pristine (001) facet of m-HfO2, surface O atom (bonded to 2 Hf, and to Cl of the adsorbate; 0.1 Å above the adsorbate-free surface's top heavy atom) beside reacted Cl2 (split into Cl (on Hf) and Cl (on O)), adsorption density 0.95 nm⁻²
functional: r2SCAN on r2SCAN+rVV10 geometries
remark: the surface is metastable, as it has a lower form; other products may be lower
Bader effective charge of oxygen in the ground state: -0.89 e

hydroxylated monoclinic ZrO2(001), with 7.5 bridging OH per nm², surface O atom (bonded to 2 Zr, and to Zr of the adsorbate; 0.6 Å below the adsorbate-free surface's top heavy atom; one of 2 alike) beside the adsorbed product of the step O-H* + Zr(NEtMe)4 → O-Zr(NEtMe)3* + HNEtMe, coverage 0.93 per nm²
functional: r2SCAN on r2SCAN+rVV10 geometries
remark: the product may have lower forms
Bader effective charge of oxygen in the ground state: -1.32 e
atoms-in-molecules (AIM) charge on O with the core vacancy present and its charge counted: -0.82 e
initial-state O 1s CLS range over like atoms (max − min): 0.21 eV

bare hexagonal La2O3(0001), O atom (bonded to Ru, and to La of the surface; one of 3 alike) of intact adsorbed RuO4, coverage 0.83 per nm²
functional: r2SCAN on r2SCAN+rVV10 geometries
Bader effective charge of oxygen in the ground state: -0.69 e

SiO2(101) (α-cristobalite, single SiOH: 4.9 nm⁻²), surface O atom (bonded to Si, and to Zr of the adsorbate; 0.2 Å above the adsorbate-free surface's top heavy atom) beside the adsorbed product of the step O-Zr(MeCp)2(OMe)* + O3 → O-Zr(MeCp)(OMe)(MeCpO3)* (earlier: Zr(MeCp)2Me(OMe) binds at O-H and loses Me as CH4), adsorption density 0.61 nm⁻²
functional: r2SCAN on r2SCAN+rVV10 geometries
remark: the product may have lower forms
Bader effective charge of oxygen in the ground state: -1.46 e
atoms-in-molecules (AIM) charge on O with the core vacancy present and its charge counted: -0.83 e